DFT results

According to a search for hops corrected in HSE06 (with a learned potential, which alone relaxed some or all structures), 2H-BaMnO3 (P63/mmc) (ion: O, by: vacancy, directions: 1) has a migration barrier for O by vacancies along the easiest path, by HSE06 of 1.39 eV. At the a search for hops corrected in HSE06 (with a learned potential, which alone relaxed some or all structures) level, BiInO₄ (Cmmm, #65) (remark: here with no correction for the supercell's size) shows a migration barrier for O by vacancies along the easiest path, by HSE06 of 0.88 eV.